WSSe (space group Pmma, orthorhombic), 2D slab, 1L; TASK; electron affinity 3.6 eV
ThSiSe (space group I4/mmm, tetragonal), Ni_Si center, 1 out of 10; r²SCAN+rVV10 (remark: doubtful); density of states within about 0.4 eV of the Fermi level 0.267 states/eV per atom
PdCuO₂ (space group R-3m, rhombohedral); r²SCAN; volume 11 Å³/atom
(100)-oriented MoRu surface (space group C2, monoclinic), 10.5 Å thin film; PBEsol; work function 4.4 eV
ordered Ca₂Mg₀.₅Cd₀.₅PAs (space group Cm, monoclinic); r²SCAN; formation energy -1.2 eV/atom
MgY2Sc (space group P4/mmm), (110) surface, 9.9 Å film; r²SCAN; work function 3.1 eV
potassium hexafluoroplatinate(V) (KPtF₆) (space group R-3m, rhombohedral), (11-20) facet, 3.8 Å thin film; r²SCAN; mean distance to the nearest neighbour 1.997 Å; distance between the film's outermost nuclei 2.616 Å; shortest distance between two atoms 1.894 Å
MoNi₂Cu (space group P4/mmm, tetragonal); HSE06; density of states within about 0.4 eV of the Fermi level 0.467 states/eV per atom
Ag₃Br₂Cl₂ (space group P-1, triclinic), I_Br center, 1 out of 10; HSE06; substitution energy 0.2 eV
TiAu₄ (space group I4/m, tetragonal), Hf_Au center, 25% Hf substitution; PBEsol; density of states within about 0.4 eV of the Fermi level 0.757 states/eV per atom
Sn2NiF6 (space group P-3), (10-10) surface, 20.3 Å film; PBEsol; electron affinity 4.5 eV
alpha-titanium aluminum carbide 312, Au_Al center, 25% Au substitution; r²SCAN; density of states within about 0.4 eV of the Fermi level 0.353 states/eV per atom
Ba₂CaPt₇Al₂ (space group R-3m, rhombohedral), Pt_Al⁰ center, 48-atom simulation cell; TM; density of states within about 0.4 eV of the Fermi level 0.417 states/eV per atom
TlOCl (space group Pmmn), sheet, 2 layers; rVV10; ionization energy 7.6 eV
(100)-oriented TiNi₃Al₄ surface (space group I4/mmm, tetragonal), 7.7 Å thin film; HSEsol; density of states within about 0.2 eV of the Fermi level 0.377 states/eV per atom; spin polarisation near the Fermi level -8.48 %; largest spin moment on one atom 1.438 μB
(100)-oriented Nb₅GaSn₂ surface (space group C2/c, monoclinic), 10.6 Å thin film; PET-MAD-S 1.6 (machine-learned potential); surface energy 2.0 J/m2
Ta₂CSb₂ (space group R-3m, rhombohedral), Zr_Ta center, 1 out of 14; PET-OMat-S (machine-learned potential) (remark: doubtful: it includes the strain energy of another functional's geometry); substitution energy -0.7 eV
(101)-oriented V₈Cr surface (space group I4/mmm, tetragonal), 5.6 Å thin film; HISS (remark: doubtful: it includes the strain energy of another functional's geometry); surface energy 2.8 J/m2
(010)-oriented SrTaF₇ surface (space group P2₁/m, monoclinic), 3.6 Å thin film; MS-PBEl; ionization energy 8.7 eV
FrRb4H5 (space group Immm), O substituting for H (site 1 of 3), 1 in 15; r²SCAN; net spin moment of the cell 1 μB; largest spin moment on one atom 0.842 μB
ScRhNiZn (space group F-43m, cubic), Sc_Zn⁰ center, 32-atom simulation cell; LDA; density of states within about 0.4 eV of the Fermi level 0.505 states/eV per atom
AgCu9 (space group Cmmm), neutral Cu vacancy (site 3 of 5), 50-atom cell, Cu-rich; r²SCAN+SOC (remark: doubtful: it includes the strain energy of another functional's geometry); formation energy 1.0 eV
Ca2Cu3AlGe4 (space group P-4m2); AM05; density of states within about 0.4 eV of the Fermi level 0.272 states/eV per atom
Cd2ZnS2Te (space group P3m1), (11-20) surface, 8.3 Å film; HSE03+SOC; calculated band gap 1.9 eV